According to DFT-HSE06, a defect pair of an Al-site vacancy and a Ge-for-Al substitution in alpha-aluminum oxide [No. 167] (charge 0, spin 1, about C1 symmetry, nucleus: Al with 6 O at 1.79 to 2.04 Å, 1.94 Å from the atom with the most spin, mean of 2 alike) (remark: the ground state is unsure) has a quadrupole coupling constant C$_{Q}$(²⁷Al) of -2.81 MHz, a nuclear quadrupole coupling asymmetry η of 0.88, an integrated spin magnetization in the atom's Voronoi volume of -0.006 electrons, a net s-electron spin within the atom's projector augmented-wave sphere of -0.002 electrons, a N$_{p}$↑ − N$_{p}$↓ in the atom's PAW sphere of -0.003 electrons and a N$_{d}$↑ − N$_{d}$↓ in the atom's PAW sphere of -0.001 electrons.